Calculated properties

| Formula | System | Theory | Remark | Result |
|---|---|---|---|---|
| Cl diffusion along the coincidence interface of Mo(110) with Si-terminated 3C-SiC(111) | commensurate 6:5 interface supercell, rotated 19.5°, SiC strained 2.3%/0.2% | DFT-PBEsol | the same calculation in r2SCAN missed its lab check; an idealized interface | energy of substitutional Cl relative to the lowest-energy Cl configuration there 0.00 eV; relative stability of the Cl_Mo–V_Mo pair (energy above the most stable Cl state there) 0.66 eV; relative energy of the Cl interstitial or interstitialcy, referenced to the most stable Cl state there 0.79 eV |
| Cl diffusion along the coincidence interface of Cu(111) with Ta-terminated rock-salt TaN(111) | commensurate 13:9 interface supercell, rotated 13.9°, TaN strained -2.3%/-2.3% | DFT (r2SCAN) | this method missed its lab check; an idealized interface | energy of substitutional Cl relative to the lowest-energy Cl configuration there 0.54 eV; relative stability of the Cl_Cu–V_Cu pair (energy above the most stable Cl state there) 0.00 eV |